When a H_i center in rutile TiO2 (charge 0, spin 1/2, about C1 symmetry, nucleus: Ti with 6 O at 1.88 to 2.02 Å, 2.83 Å from the atom with the most spin) is calculated with HSE06 (remark: hardly checked against measurements for such a metal; much of the isotropic part may be the PAW potential's error; the orbital term is left out, and may be large), the isotropic ⁴⁷Ti hyperfine coupling a is 2.90 MHz. We ran r2SCAN on HSE06 geometries on a Ti_Ga center in gallium nitride (GaN) (charge 0, spin 1/2, about Cs symmetry, nucleus: Ti with 4 N at 1.99 to 2.04 Å, part of the defect and with the most spin) (remark: transition-metal guests' couplings missed their lab check; much of the isotropic part may be the PAW potential's error; the orbital term is left out, and may be large; in a test radical the isotropic part was over 25% off the all-electron value) and found that its isotropic ⁴⁷Ti hyperfine coupling a is 19.9 MHz. We ran PBEsol on HSE06 geometries on a vacancy of O next to a vacancy of Sr in tetragonal SrTiO3 (space group I4/mcm) (charge +1, spin 1/2, on the O site with 4 Sr and 2 Ti at a mean 2.49 Å, about C1 symmetry, nucleus: Ti with 5 O at 1.76 to 1.93 Å, 1.93 Å from the atom with the most spin) (remark: this charge is never the stable one; some of the distortion may be the host's own) and found that its isotropic ⁴⁷Ti hyperfine coupling a is 4.07 MHz, its axial ⁴⁷Ti hyperfine coupling b (A∥ = a + 2b) is 0.10 MHz, its quadrupole coupling eQVzz/h of ⁴⁷Ti is 51.5 MHz and its net spin on the atom (in its Voronoi cell) is -0.029 electrons.